Calculated properties

Within HSE06, monoclinic BeZnSi₂As₄ (space group Pc, #7) is found to have a computed energy gap of 1.66 eV.
Within r2SCAN+rVV10, monoclinic GdSb₁₁As₁₂Te₃₆ (space group Cm, #8) is found to have a computed energy gap of 0.46 eV.
Within HSE06, Gd2O3 (space group P63mc) is found to have a computed energy gap of 5.32 eV. Experimentally, Gd2O3 (Ia-3) has a band gap of 5.6 eV.
Within HSE06, monoclinic HfGe₂O₆ (space group C2/c, #15) is found to have a computed energy gap of 5.90 eV.
triclinic Ag₄CuCd₇In₄Se₁₅I (space group P1, #1) was studied in HSEsol, where its computed energy gap equals 0.94 eV.
orthorhombic AgC₄N₃ (space group Ima2, #46) was studied in HSE06, where its computed energy gap equals 4.67 eV.
tetragonal AgBe₂GaTe₄ (space group I4̄2m, #121) was studied in HSE06+D3, where its computed energy gap equals 1.66 eV.
Within HSE06, Ta3VSb12O32 (space group P1) is found to have a computed energy gap of 2.59 eV.
Within HSE06, monoclinic BaLaFeHfO₆ (space group Pc, #7) is found to have a computed energy gap of 3.69 eV.
triclinic TlDy₁₅O₂₃(O₂) (space group P1, #1) was studied in HSE06 (remark: 4f levels left out), where its computed energy gap equals 4.11 eV.
Within HSE06, trigonal AlGeP (space group P3m1, #156) is found to have a computed energy gap of 1.27 eV.
orthorhombic BaSi₄O₉ (space group Ama2, #40) was studied in HSE06, where its computed energy gap equals 6.62 eV.
Within an optimally tuned hybrid with spin-orbit coupling, HgAl2S4 (space group P-42c) is found to have a computed energy gap of 3.71 eV.
rhombohedral RbBa₂IO₆ (space group R3̄, #148) was studied in HSE06, where its computed energy gap equals 4.65 eV.
Within r2SCAN, cubic Sc₆Os₆AuGa₁₆ (space group Fm3̄m, #225) is found to have a computed energy gap of 0.00 eV.
Within HSE06, orthorhombic CaTh₂N₃F (space group Cmcm, #63) is found to have a computed energy gap of 2.10 eV.
tetragonal KGaSe₂ (space group I4/mcm, #140) was studied in HSE06, where its computed energy gap equals 3.06 eV.
Within r2SCAN, orthorhombic Cs₂Zn₃Te₂S₂ (space group Ima2, #46) is found to have a computed energy gap of 2.66 eV.
GaAlN2 (space group Pna21) was studied in HSE06, where its computed energy gap equals 4.44 eV.
Within HSE06, PbZnO2 (space group P-3m1) is found to have a computed energy gap of 3.69 eV.
Within GW (G0W0@r2SCAN), hexagonal BaBe₃O₄ (space group P6̄2c, #190) is found to have a computed energy gap of 6.74 eV.
orthorhombic Sn₃O₂F₂ (space group Pbcn, #60) was studied in HSE06, where its computed energy gap equals 1.30 eV.
rhombohedral Y₂Bi₁₂HfRuO₂₄ (space group R3̄, #148) was studied in r2SCAN, where its computed energy gap equals 1.30 eV.
Within HSE06, orthorhombic Li₅InTe₃ (space group Pnma, #62) is found to have a computed energy gap of 2.00 eV.